Within DFT-r2SCAN, Bi₃Fe on top of amorphous Al₂O₃ (remark: a learned potential made the glass; this method failed a lab check: effective work function on HfO₂) is found to have a metal gate effective work function of 4.342 eV. a hexagonal NbAu₂(101̄1) contact to cubic In₂O₃(110) was studied in r2SCAN+rVV10 with HSE06 band edges (remark: this method failed a lab check: a barrier's change between two metals on one substrate), where its φBn equals -0.32 eV and its φBp equals 2.92 eV. Within r2SCAN+rVV10 with HSE06 band edges, P63/mmc La(0001) on P-4m2 HgCdTe2(112) [zincblende (110)] (remark: this method failed a lab check: a barrier's change between two metals on one substrate) is found to have a φBn of -0.52 eV and a φBp of 0.95 eV. a ScCu₂Ga contact to 4H-SiC(0001) was studied in r2SCAN with HSE06 band edges (remark: this method failed its lab check), where its φBn equals 1.44 eV and its φBp equals 1.69 eV. Within r2SCAN+rVV10 with HSE06 band edges, a rhombohedral Ti₅Al₂C₃(0001) contact to cubic HfO₂(111) (remark: this method failed a lab check: a barrier's change between two metals on one substrate) is found to have a φBn of 1.00 eV and a φBp of 4.43 eV. Within r2SCAN with HSE06 band edges, a V₃Ir contact to GaN(0001̄) (remark: this method failed its lab check) is found to have a φBn of 0.95 eV and a φBp of 2.20 eV. P21/m V2O5(001) on R-3 MgPSe3(0001) was studied in r2SCAN+rVV10, where its work of interfacial separation equals 0.20 J m-2, its shortest interatomic distance across the interface equals 3.10 Å and its interfacial dipole equals 0.96 eV. the Ru host with W solute was studied in DFT-r2SCAN, where its SFE change per unit solute content equals -5.800 mJ/m² per at.%, its stacking fault energy of the pure metal equals 702.062 mJ/m² and its ΔV per solute atom equals 2.283 Å3.